Calculated properties

* I2Br (space group C2): HSE06+D3 (remark: doubtful: it relaxed to a cell whose proportions differ from the given one's by over 8%) calculated Eg 2.25 eV
* Ba6SSe3Te2 (space group C2/m): HSE06 calculated Eg 2.49 eV